First-principles data

Cu1 Sb1 Sr1(11$\bar{2}$0) surface (P6$_{3}$/mmc) (6.7 Å thin film) was studied in PBEsol, where its calculated E$_{g}$^dir equals 0.299 eV.